{"compound": "Si3N4", "system": "primary N recoil, β-Si3N4 structure, on a threefold axis, bonded to 3 Si, 182-atom cell at 0 K, kicked along [-0.81 1 -0.19 -0.42], 18° from pointing at a bonded neighbour, on a line that passes 0.6 Å from the Si atom 1.6 Å ahead", "method": "r2SCAN molecular dynamics", "peak kinetic energy of any non-PKA atom (32.6 eV recoil) [eV]": 14.4, "peak kinetic energy of any non-PKA atom (35.7 eV recoil) [eV]": 15.8}